In-Zn-O in the amorphous phase (In:Zn at. ratio 2:1), Zn atom (neighbours O at 1.90, 2.03 and 2.06 Å; H at 1.70 Å; nearest metal Zn at 2.83 Å; 1.7 Å from the defect) at two interstitial H from a split H2 (charge 0; as one H on metal and a hydroxyl; the metals nearest to either H are Zn at 1.7 Å, In at 2.1 Å, In at 2.6 Å, In at 2.8 Å and In at 2.9 Å) by HSE06 ΔSCF on r2SCAN geometries (remark: not checked against measurements; a learned potential made the glass) -> core-level Zn 2p binding-energy shift (relative to its element's mean in the defect-free film) 0.12 eV
amorphous Ga-Zn oxide (Ga:Zn = 1:2), Zn atom (neighbours O at 1.85, 1.88 and 1.92 Å; nearest metal Ga at 3.01 Å), defect-free, quenched sample 5 by LAK ΔSCF on r2SCAN geometries (remark: not checked against measurements; a learned potential made the glass) -> core-level Zn 2p binding-energy shift (relative to its element's mean in the defect-free film) 0.25 eV
amorphous InGaZnO_x (In/Ga/Zn molar ratio 1/1/2), Zn atom (neighbours O at 1.89, 1.96, 2.00 and 2.11 Å; nearest metal Zn at 3.19 Å; 2.59 Å from the defect) at interstitial H (charge +1; as a hydroxyl; nearest metals Zn at 2.4 Å, Zn at 2.6 Å, Ga at 2.6 Å, In at 2.8 Å and Ga at 2.8 Å) by r2SCAN ΔSCF (remark: not checked against measurements; a learned potential made the glass; without the cell's charged background, about 0.2 eV higher per unit of positive charge) -> core-level Zn 2p binding-energy shift (relative to its element's mean in the defect-free film) 0.09 eV
Ga-Zn-O in the amorphous phase (Ga:Zn at. ratio 1:1), Zn atom (neighbours O at 1.90, 2.03, 2.04 and 2.05 Å; nearest metal Zn at 2.79 Å; 3.89 Å from the defect) at interstitial H (charge +1; as a hydroxyl; nearest metals Ga at 2.4 Å, Zn at 2.6 Å, Ga at 3.2 Å, Zn at 3.4 Å and Zn at 3.6 Å) by LAK ΔSCF on r2SCAN geometries (remark: not checked against measurements; a learned potential made the glass; includes a lasting rearrangement of the glass; without the cell's charged background, about 0.2 eV higher per unit of positive charge) -> core-level Zn 2p binding-energy shift (relative to its element's mean in the defect-free film) 0.02 eV
amorphous Ga-Zn oxide (Ga:Zn = 1:5), Zn atom (with a share of the trapped electrons; neighbours O at 1.99, 2.02 and 2.31 Å; nearest metal Zn at 2.42 Å; 3.27 Å from the defect) at interstitial H (charge -1; as a hydroxyl; nearest metals Zn at 2.5 Å, Zn at 2.5 Å, Zn at 3.3 Å, Zn at 3.4 Å and Zn at 3.6 Å) by HSE06 ΔSCF on r2SCAN geometries (remark: not checked against measurements; a learned potential made the glass; it may ionize in a larger cell; metals trap two of the electrons, and in HSE06 such forms are almost never as stable as charge +1; without the cell's charged background, about 0.2 eV higher per unit of positive charge) -> core-level Zn 2p binding-energy shift (relative to its element's mean in the defect-free film) -0.34 eV
amorphous InGaZnO_x (In/Ga/Zn molar ratio 1/3/6), Zn atom (with a share of the trapped electrons; neighbours O at 1.93 and 1.98 Å; nearest metal Zn at 2.47 Å; 1.63 Å from the defect) at an O vacancy with one H 4.2 Å away (charge -1; as H on metal; the missing O was bonded to 1 Ga and 3 Zn; the metals nearest to the vacant site are Zn at 1.4 Å, Zn at 1.4 Å, Zn at 1.6 Å, Zn at 3.4 Å and Zn at 3.4 Å) by r2SCAN ΔSCF (remark: not checked against measurements; a learned potential made the glass; metals trap two of the electrons, and in HSE06 such forms are almost never as stable as charge +1; without the cell's charged background, about 0.2 eV higher per unit of positive charge) -> core-level Zn 2p binding-energy shift (relative to its element's mean in the defect-free film) 0.14 eV
amorphous Al2O3 on amorphous In3GaZn2O8, Zn atom (bonded to 4 O at 1.92 to 2.20 Å; 2.9 Å from the defect's centre; 1.8 Å into the amorphous In3GaZn2O8 from the interface) at an In vacancy with added H (charge 0; 1.7 Å into the amorphous In3GaZn2O8 from the interface) in a stack by HSE06 ΔSCF (remark: atoms' shifts narrowly missed their lab check; one small model of the interface) -> core-level Zn 2p binding-energy shift (relative to the mean line inside the amorphous In3GaZn2O8 without the defect) 0.18 eV
zinc-blende gallium arsenide, complex of a Sn atom occupying a Ga lattice site and a Zn atom occupying a Ga lattice site (SnGa–ZnGa), charge 0, atom: Zn with 4 As at 2.43 to 2.45 Å, part of the defect by PBEsol ΔSCF on r2SCAN geometries (remark: such values missed their lab check, which had only other elements; one k-point can split like atoms by about 0.3 eV) -> core-level Zn 2p binding-energy shift (relative to Zn on Ga's site at charge -1) 0.27 eV
Ga-Zn-O in the amorphous phase (Ga:Zn at. ratio 2:1), Zn atom (with a share of the trapped electrons; neighbours O at 1.98, 2.06 and 2.22 Å; nearest metal Ga at 2.49 Å; 3.62 Å from the defect) at an O vacancy holding one H (charge -1; as H on metal; the missing O was bonded to 2 Ga and 1 Zn; nearest metals Ga at 1.7 Å, Zn at 2.0 Å, Ga at 2.5 Å, Zn at 3.0 Å and Ga at 3.1 Å) by HSE06 ΔSCF on r2SCAN geometries (remark: not checked against measurements; a learned potential made the glass; metals trap two of the electrons; without the cell's charged background, about 0.2 eV higher per unit of positive charge) -> core-level Zn 2p binding-energy shift (relative to its element's mean in the defect-free film) -0.02 eV
amorphous InGaZnO4, Zn atom (neighbours O at 1.94 and 2.01 Å; H at 1.61 Å; nearest metal Ga at 2.76 Å; 1.61 Å from the defect) at an O vacancy with one H 2.2 Å away (charge -1; as H on metal; the missing O was bonded to 1 Ga and 2 Zn; the metals nearest to the vacant site are Zn at 1.6 Å, Ga at 1.7 Å, Zn at 1.7 Å, Zn at 2.7 Å and Zn at 3.3 Å) by LAK ΔSCF on r2SCAN geometries (remark: not checked against measurements; a learned potential made the glass; it may ionize in a larger cell; metals trap two of the electrons, and in HSE06 such forms are almost never as stable as charge +1; without the cell's charged background, about 0.2 eV higher per unit of positive charge) -> core-level Zn 2p binding-energy shift (relative to its element's mean in the defect-free film) -0.10 eV
In-Zn-O in the amorphous phase (In:Zn at. ratio 1:5), Zn atom (with a share of the trapped electrons; neighbours O at 1.96, 2.03 and 2.24 Å; nearest metal Zn at 2.52 Å; 1.94 Å from the defect) at an O vacancy holding one H (charge -1; as H on metal; the missing O was bonded to 1 In and 3 Zn; nearest metals Zn at 1.7 Å, Zn at 1.9 Å, In at 2.1 Å, Zn at 2.6 Å and Zn at 2.9 Å) by HSE06 ΔSCF on r2SCAN geometries (remark: not checked against measurements; a learned potential made the glass; it may ionize in a larger cell; metals trap two of the electrons, and in HSE06 such forms are almost never as stable as charge +1; without the cell's charged background, about 0.2 eV higher per unit of positive charge) -> core-level Zn 2p binding-energy shift (relative to its element's mean in the defect-free film) -0.54 eV
amorphous InGaZnO_x (In/Ga/Zn molar ratio 2/1/3), Zn atom (with a share of the trapped electrons; neighbours O at 1.92, 2.02 and 2.05 Å; nearest metal In at 2.55 Å; 6.4 Å from the defect) at an O vacancy holding one H (charge -1; as H on metal; the missing O was bonded to 3 In and 1 Zn; nearest metals In at 2.0 Å, Zn at 2.4 Å, In at 2.4 Å, In at 2.5 Å and Zn at 2.9 Å) by HSE06 ΔSCF on r2SCAN geometries (remark: not checked against measurements; a learned potential made the glass; metals trap two of the electrons, and in HSE06 such forms are almost never as stable as charge +1; includes a lasting rearrangement of the glass; without the cell's charged background, about 0.2 eV higher per unit of positive charge) -> core-level Zn 2p binding-energy shift (relative to its element's mean in the defect-free film) 0.29 eV
In-Zn-O in the amorphous phase (In:Zn at. ratio 1:2), Zn atom (neighbours O at 1.99, 1.99, 1.99 and 2.07 Å; H at 1.78 Å; nearest metal Zn at 2.93 Å; 1.78 Å from the defect) at an O vacancy with one H 2.9 Å away (charge -1; as H on metal; the missing O was bonded to 1 In and 3 Zn; the metals nearest to the vacant site are Zn at 1.5 Å, Zn at 1.6 Å, Zn at 1.9 Å, In at 2.7 Å and In at 2.9 Å) by r2SCAN ΔSCF (remark: not checked against measurements; a learned potential made the glass; metals trap two of the electrons, and in HSE06 such forms are almost never as stable as charge +1; without the cell's charged background, about 0.2 eV higher per unit of positive charge) -> core-level Zn 2p binding-energy shift (relative to its element's mean in the defect-free film) -0.13 eV
amorphous In-Ga-Zn oxide (In:Ga:Zn = 1:1:4), Zn atom (with a share of the trapped electrons; neighbours O at 2.00, 2.01 and 2.03 Å; nearest metal Zn at 2.61 Å; 1.9 Å from the defect) at an O vacancy (charge 0; the missing O was bonded to 4 Zn; nearest metals Zn at 1.6 Å, Zn at 1.9 Å, Zn at 1.9 Å, Zn at 3.0 Å and In at 3.6 Å) by r2SCAN ΔSCF (remark: not checked against measurements; a learned potential made the glass) -> core-level Zn 2p binding-energy shift (relative to its element's mean in the defect-free film) 0.00 eV
amorphous SiO2 on amorphous InGaZnO4, Zn atom (bonded to 4 O at 1.95 to 2.19 Å and 1 Cl at 2.38 Å; bonded to the added Cl; 2.2 Å into the amorphous InGaZnO4 from the interface) at an O vacancy with added Cl (charge +1; 3.3 Å into the amorphous InGaZnO4 from the interface) in a stack by HSE06 ΔSCF (remark: atoms' shifts narrowly missed their lab check; one small model of the interface; includes a wider rearrangement of the stack) -> core-level Zn 2p binding-energy shift (relative to the same atom without the defect) 0.79 eV
In-Zn-O in the amorphous phase (In:Zn at. ratio 1:3), Zn atom (neighbours O at 1.95, 1.95, 2.01 and 2.04 Å; nearest metal Zn at 2.78 Å; 2.17 Å from the defect) at interstitial H (charge +1; as a hydroxyl; nearest metals Zn at 2.2 Å, Zn at 2.3 Å, Zn at 2.5 Å, Zn at 2.7 Å and Zn at 2.7 Å) by LAK ΔSCF on r2SCAN geometries (remark: not checked against measurements; a learned potential made the glass; without the cell's charged background, about 0.2 eV higher per unit of positive charge) -> core-level Zn 2p binding-energy shift (relative to its element's mean in the defect-free film) -0.10 eV
amorphous InGaZnO_x (In/Ga/Zn molar ratio 5/1/6), Zn atom (neighbours O at 1.94, 1.98 and 2.03 Å; H at 1.74 Å; nearest metal Zn at 3.01 Å; 1.74 Å from the defect) at an O vacancy holding one H (charge +1; as H on metal; the missing O was bonded to 4 Zn; nearest metals Zn at 1.9 Å, Zn at 1.9 Å, Zn at 1.9 Å, Zn at 2.2 Å and Ga at 3.4 Å) by r2SCAN ΔSCF (remark: not checked against measurements; a learned potential made the glass; without the cell's charged background, about 0.2 eV higher per unit of positive charge) -> core-level Zn 2p binding-energy shift (relative to its element's mean in the defect-free film) 0.26 eV
Ga-Zn-O in the amorphous phase (Ga:Zn at. ratio 5:1), Zn atom (neighbours O at 1.89, 1.95, 2.03 and 2.08 Å; nearest metal Ga at 2.99 Å; 3.84 Å from the defect) at interstitial H (charge +1; as a hydroxyl; nearest metals Ga at 2.3 Å, Zn at 2.3 Å, Ga at 2.7 Å, Ga at 3.0 Å and Ga at 3.6 Å) by HSE06 ΔSCF on r2SCAN geometries (remark: not checked against measurements; a learned potential made the glass; without the cell's charged background, about 0.2 eV higher per unit of positive charge) -> core-level Zn 2p binding-energy shift (relative to its element's mean in the defect-free film) -0.05 eV
all-amorphous HfO2-on-InGaZn4O7 stack, Zn atom (bonded to 4 O at 1.88 to 2.02 Å; 5.0 Å from the defect's centre; 6.9 Å into the amorphous InGaZn4O7 from the other interface) at N on O's site with added H (charge +6; 4.0 Å into the amorphous InGaZn4O7 from the interface) in a stack by HSE06 ΔSCF (remark: atoms' shifts narrowly missed their lab check; one small model of the interface; includes a wider rearrangement of the stack; an unsure alignment; atoms move off their sites) -> core-level Zn 2p binding-energy shift (relative to the same atom without the defect) 0.11 eV
alpha-alumina (R-3c), complex of a Zn atom occupying an Al lattice site and a Zr atom occupying an Al lattice site (ZnAl–ZrAl), charge 0, atom: Zn with 6 O at 1.91 to 2.30 Å, part of the defect by PBEsol ΔSCF on r2SCAN geometries (remark: such values missed their lab check, which had only other elements) -> core-level Zn 2p binding-energy shift (relative to Zn on Al's site at charge -1) 0.68 eV
amorphous InGaZnO_x (In/Ga/Zn molar ratio 1/4/1), metal atom (of those within 4 Å) whose 1s level changes most at an O vacancy (charge +2) by LAK ΔSCF on r2SCAN geometries (remark: not checked against measurements; a learned potential made the glass; without the cell's charged background, about 0.2 eV higher per unit of positive charge; most sites include a lasting rearrangement of the glass) -> core-level Zn 2p binding-energy shift (relative to its element's mean in the defect-free film, lowest of 8 sites where that is Zn) -0.18 eV, core-level Zn 2p binding-energy shift (relative to its element's mean in the defect-free film, highest of 8 sites where that is Zn) 1.04 eV
zinc-blende ZnSe (F-43m), Ag atom occupying a Zn lattice site (AgZn), charge -1, atom: Zn with 4 Se at 2.40 to 2.47 Å, 4.0 Å from the defect by HSE06 ΔSCF on r2SCAN geometries (remark: such values missed their lab check, which had only other elements) -> core-level Zn 2p binding-energy shift (relative to the perfect crystal) -0.42 eV
amorphous InGaZnO_x (In/Ga/Zn molar ratio 2/1/2), Zn atom (neighbours O at 2.03, 2.03 and 2.05 Å; H at 1.54 Å; nearest metal Zn at 2.67 Å; 1.54 Å from the defect) at an O vacancy with one H 2.2 Å away (charge -1; as H on metal; the missing O was bonded to 1 In and 3 Zn; the metals nearest to the vacant site are Zn at 1.5 Å, In at 1.9 Å, Zn at 2.4 Å, Zn at 2.5 Å and Zn at 3.7 Å) by HSE06 ΔSCF on r2SCAN geometries (remark: not checked against measurements; a learned potential made the glass; metals trap two of the electrons, and in HSE06 such forms are almost never as stable as charge +1; without the cell's charged background, about 0.2 eV higher per unit of positive charge) -> core-level Zn 2p binding-energy shift (relative to its element's mean in the defect-free film) 0.11 eV
amorphous InGaZnO_x (In/Ga/Zn molar ratio 1/3/2), nearest metal to an H on metal at an O vacancy holding two H (charge 0) by HSE06 ΔSCF on r2SCAN geometries (remark: not checked against measurements; a learned potential made the glass) -> core-level Zn 2p binding-energy shift (relative to its element's mean in the defect-free film, mean over 4 sites where that is Zn) 0.26 eV, core-level Zn 2p binding-energy shift (relative to its element's mean in the defect-free film, lowest of 4 sites where that is Zn) -0.04 eV, core-level Zn 2p binding-energy shift (relative to its element's mean in the defect-free film, highest of 4 sites where that is Zn) 0.67 eV, scatter (1σ) of the core-level Zn 2p binding-energy shift (over 4 sites where that is Zn) 0.30 eV
amorphous InGaZnO_x (In/Ga/Zn molar ratio 2/3/1), Zn atom (with a share of the trapped electrons; neighbours O at 2.04, 2.05 and 2.29 Å; nearest metal Ga at 2.54 Å; 1.56 Å from the defect) at an O vacancy with one H 2.5 Å away (charge -1; as H on metal; the missing O was bonded to 2 Ga and 1 Zn; the metals nearest to the vacant site are Ga at 1.4 Å, Zn at 1.6 Å, Ga at 2.9 Å, Ga at 3.4 Å and Zn at 3.4 Å) by r2SCAN ΔSCF (remark: not checked against measurements; a learned potential made the glass; metals trap two of the electrons, and in HSE06 such forms are almost never as stable as charge +1; without the cell's charged background, about 0.2 eV higher per unit of positive charge) -> core-level Zn 2p binding-energy shift (relative to its element's mean in the defect-free film) 0.09 eV
zinc-blende ZnS (F-43m), Na on Zn's site next to a vacancy of S, charge +1, atom: Zn with 3 S at 2.24 to 2.25 Å, 3.0 Å from the defect by r2SCAN ΔSCF (remark: such values missed their lab check, which had only other elements) -> core-level Zn 2p binding-energy shift (relative to the perfect crystal) 1.13 eV, initial-state part of the Zn 2p shift (relative to the perfect crystal) 1.15 eV, final-state (screening) part of the Zn 2p shift (relative to the perfect crystal) -0.02 eV
In-Zn-O in the amorphous phase (In:Zn at. ratio 5:1), Zn atom (neighbours O at 1.92, 1.92 and 1.93 Å; H at 1.70 Å; nearest metal In at 2.97 Å; 1.7 Å from the defect) at interstitial H (charge -1; as H on metal; nearest metals Zn at 1.7 Å, In at 1.9 Å, In at 2.3 Å, In at 3.1 Å and In at 3.4 Å) by r2SCAN ΔSCF (remark: not checked against measurements; a learned potential made the glass; usually not the lowest form at this charge; without the cell's charged background, about 0.2 eV higher per unit of positive charge) -> core-level Zn 2p binding-energy shift (relative to its element's mean in the defect-free film) -0.25 eV
In-Zn-O in the amorphous phase (In:Zn at. ratio 1:1), Zn atom (neighbours O at 1.92, 1.93, 1.99 and 2.10 Å; nearest metal Zn at 2.98 Å), no defects, quench #5 by HSE06 ΔSCF on r2SCAN geometries (remark: not checked against measurements; a learned potential made the glass) -> core-level Zn 2p binding-energy shift (relative to its element's mean in the defect-free film) -0.23 eV
amorphous In-Ga-Zn oxide (In:Ga:Zn = 5:1:3), metal atom (of those within 4 Å) whose 1s level changes most at an O vacancy (charge +2) by HSE06 ΔSCF on r2SCAN geometries (remark: not checked against measurements; a learned potential made the glass; without the cell's charged background, about 0.2 eV higher per unit of positive charge; most sites include a lasting rearrangement of the glass) -> core-level Zn 2p binding-energy shift (relative to its element's mean in the defect-free film, mean over 13 sites where that is Zn) 0.48 eV, core-level Zn 2p binding-energy shift (relative to its element's mean in the defect-free film, lowest of 13 sites where that is Zn) -0.63 eV, core-level Zn 2p binding-energy shift (relative to its element's mean in the defect-free film, highest of 13 sites where that is Zn) 1.30 eV, core-level Zn 2p binding-energy shift (relative to its element's mean in the defect-free film, mean over the 6 sites where it's bonded to 3 O) 0.94 eV, core-level Zn 2p binding-energy shift (relative to its element's mean in the defect-free film, mean over the 6 sites where it's bonded to 4 O) 0.11 eV